DFT results

crystal  space group  case  functional  remark  result
the reaction BCl* → B* + Cl* on Ni(111)  -  -  rev-vdW-DF2  not checked against measurements  reaction energy (each species adsorbed separately) 0.47 eV
W (110), bare  -  Mo(C6H6)2 adsorbed on a full inhibitor layer of butanethiol (bound by BuSH → C4H9* + S* + ½ H2; 2.7 per nm²), less one molecule per cell,, surface cell area 1.48 nm²  r²SCAN+rVV10  not checked against measurements; a structure isn't fully relaxed; the inhibitors move aside, over an unknown barrier  molecular adsorption energy (negative if bound) -2.64 eV
Pt (111), bare  -  reaction Ru(tmm)(CO)3 → Ru(tmm)(CO)2* + CO* (Ru(tmm)(CO)3 = tricarbonyl(trimethylenemethane)ruthenium) at a full inhibitor layer of acetylacetone (enol) (bound by Hacac → C5H7O2* + ½ H2; 2.4 per nm²), less one molecule per cell,, surface cell area 1.67 nm²  r²SCAN+rVV10  -  Bader charge of the reacting Ru atom at the transition state 0.68 e; Bader charge of the reacting C atom at the transition state 1.01 e
bixbyite In₂O₃  -  manganese substituting for indium, charge 0, spin 2, on the In site with 6 O at a mean 2.19 Å, about C2 symmetry, nucleus: In with 6 O at 2.14 to 2.20 Å, 3.39 Å from the atom with the most spin, mean of 2 alike  PBEsol on HSE06 geometries  -  quadrupole coupling eQVzz/h of ¹¹⁵In 150 MHz; net spin on the atom (in its Voronoi cell) 0.006 electrons
reaction Al(CH3CH(CH2)CH3)2(iPr-amd)* → Al(CH3CH(CH2)CH3)2* + iPr-amd* on Al-terminated θ-CuAl2(001)  -  iPr-amd: N,N'-diisopropylacetamidinate  r²SCAN+rVV10//rev-vdW-DF2  this method puts whole depositions too far uphill  reaction energy (each species adsorbed separately) -0.25 eV
4H-SiC  -  hydrogen-hydrogen pair (Hᵢ–Hᵢ), 4H polytype, charge state 0, C_3v symmetry  RPBE at r²SCAN's lattice  -  bond length H-H (at the defect) 0.759 Å
Cu2O(100) with 5.6 bridging OH per nm² (a model of copper's native oxide)  -  reaction HfCl4 → HfCl3* + Cl* at a full inhibitor layer of ethanol (bound by EtOH + OH* → C2H5O* + H2O; 5.6 per nm²), less one molecule per cell,, 1.43 nm² cell  rev-vdW-DF2//r²SCAN+rVV10  not checked against measurements; a product has no bond to the surface, and might desorb  reaction energy (from the separated reactants to the adsorbed products) -1.43 eV
solution-phase reaction H₂O + Ge(OH)(SiH₃)₃ → Ge(OH)₂(SiH₃)₂ + SiH₄ (solvent: water)  -  1 M undissociated species in pure water, implicit solvent only  PBE0-D3(BJ)/SMD//B3LYP-D4  checked against only a few measurements  Gibbs energy of reaction at 25 °C -9.1 kJ/mol
O vacancy near the amorphous Al₂O₃/amorphous InGaZn₄O₇ interface  -  5.1 Å deep in the a-Al₂O₃ layer measured from interface 2, bonded to 3 Al  DFT-HSE06  one site in one model; one charge is only metastable; a lower structure may be missing; this method missed its lab check  transition level above valence band of amorphous Al2O3 (+2/0) 3.80 eV; transition level below conduction band of amorphous Al2O3 (+2/0) 1.64 eV
a-BN (sp²)  -  one Kr atom, bottleneck site of one supercell, within a ring formed by 6 B and 6 N atoms, centred 1.77 Å from the closest atom of the undistorted network, shortest contact Kr···B = 2.45 Å  PBE0-D3(BJ) on r²SCAN+rVV10 geometries  not checked against measurements; the glass is a bond-switching model  barrier to permeation (highest point of the easiest path through the glass, relative to the free gas) 5.88 eV; barrier to diffusion (highest point of the easiest path through the glass, relative to the lowest site) 6.25 eV
amorphous Al₂O₃ with 7.2 OH/nm²  -  reaction O-H* + BuCCH → O-(BuCCH·H)* (BuCCH = 1-hexyne), surface cell area 1.11 nm²  rev-vdW-DF2//r²SCAN+rVV10  r2SCAN+rVV10 missed its lab check on barriers; one patch of a glass that a learned potential made; other bonds change too; the slab has a lower form  transition-state energy (relative to the separated reactants) 0.58 eV
a-In–Ga–Zn–O with cation ratio In:Ga:Zn = 5:1:3  -  Zn atom (bonded to 4 O; to 5 O without the defect; 2.50 Å from the defect) at an O vacancy (charge +2; the missing O was bonded to 2 In and 2 Zn; nearest metals In at 2.4 Å, Zn at 2.5 Å, Zn at 2.5 Å, In at 2.7 Å and Zn at 3.0 Å)  DFT-r2SCAN  such values missed their lab check; a learned potential made the glass  quadrupole coupling C_Q of ⁶⁷Zn 37.6 MHz; field-gradient asymmetry η 0.29
cubic CeO₂  -  boron substituting for cerium  DD-RSH-CAM  r2SCAN misplaces the host's 4f levels; this method missed its lab check  transition level above valence band (+3/-1) 1.98 eV; transition level below conduction band (+3/-1) 3.16 eV
Ag cluster of 6 atoms on θ-TaN(0001) with the next N layer fully replaced by NH  -  adsorption only, no surface reaction  DFT-PBEsol  the same calculation in r2SCAN+rVV10 missed its lab check; a larger cell may hold a lower, longer shape; an idealized termination  energy of the heaped or upright form less the flat-lying form -0.06 eV
Y₃Zn₁₁  Immm  r²SCAN geometry, a < b < c setting  DFT-HSE06  -  product ρλ of resistivity and mean free path (constant mean free path, along a) 11.7 ×10⁻¹⁶ Ω m²; product ρλ of resistivity and mean free path (constant mean free path, along b) 21.0 ×10⁻¹⁶ Ω m²; product ρλ of resistivity and mean free path (constant mean free path, along c) 18.9 ×10⁻¹⁶ Ω m²; product ρλ of resistivity and mean free path (constant mean free path, from the conductivity's mean over directions) 16.1 ×10⁻¹⁶ Ω m²
gas-phase dissociative ionization e⁻ + BMeBr → BBr⁺ + CH3 + 2 e⁻  -  -  ωB97M-V//ωB97X-D3(BJ)  not checked against measurements  thermochemical threshold energy at 0 K 12.49 eV